First-principles data

the reaction Ir(MeCp)(cod)* → Ir(cyclo[C(CH2)CHCHCHCH])(cod)* + H* on Ir(111) precovered with 5.6 CO per nm² (1.61 nm² cell, cod: 1,5-cyclooctadiene) was studied in harmonic transition-state theory on RPBE//rev-vdW-DF2 (remark: may be too fast, as any rise to the separated fragments isn't counted; the reactant is unbound in this method, so this means little), where its log10(k1/s⁻¹), forward step, T = 200 °C equals 3.5, its log10(k1/s⁻¹), forward step, T = 300 °C equals 5.1 and its log10(k1/s⁻¹), forward step, T = 400 °C equals 6.3.